compound & space group & system & functional & remark & result \\
\hline
marcasite-type RuAs$_{2}$ & Pnnm & +3% strain along the [001] axis, no transverse cell relaxation & HSE06 & - & theoretical smallest direct gap 1.452 eV \\
Sc2SbBi & P63/mmc & - & LDA & without LO-TO splitting & highest zone-center phonon 253 cm⁻¹ \\
AuMg$_{3}$Zn$_{2}$ & Amm2 & - & r2SCAN & without LO-TO splitting & highest zone-center phonon 312 cm⁻¹ \\
α-AgGaO2 & R-3m & +4.5% shear strain between [11-20] and [0001] & HSE06 & - & mean distance to the nearest neighbour 2.021 Å; shortest distance from Ga to its first shell of neighbours 1.996 Å; longest distance from Ga to its first shell of neighbours 2.000 Å \\
BeZnCdTe$_{3}$ & Cc & - & r2SCAN & - & formation energy -0.51 eV per atom \\
Al3P2As & I-4m2 & +2% biaxial strain in the (001) plane & HSE06 & - & theoretical smallest direct gap 2.563 eV \\
TiMn$_{2}$Ga & Fm-3m & (001) plane strained biaxially by +2.4%, remaining dimensions unchanged & LDA & doubtful & density of states within about 0.2 eV of the Fermi level 0.781 states/eV per atom; mean Fermi velocity 1.675 10⁵ m/s; spin polarisation near the Fermi level -57.54 %; largest spin moment on one atom 1.916 μB \\
Sr$_{4}$AsP & Cmcm & - & OFR2 & - & formation energy -0.91 eV per atom \\